First-principles data

crystal & symmetry & system & theory & remark & result \\
\hline
ordered Ge$_{0.5}$Sn$_{0.5}$S$_{1.5}$Te$_{0.5}$ & #156 & ε$_{biax}$ = -1.5% in the (0001) plane, all other strains zero & rev-vdW-DF2 & - & calculated electronic band gap 0.0 eV \\
InSbS2 & P4/mmm & - & PBEsol+D3(BJ) & - & volume per atom 22 Å³ per atom \\
ZrSe & P4/nmm & - & WC & doubtful & avg. Fermi velocity v$_F$ 3.127 10⁵ m/s \\
Sn2SiGe2 & R3m & - & GFN1-xTB (tight binding) & - & lowest optical phonon frequency at Γ (imaginary shown as negative) 11.41 cm^-1 \\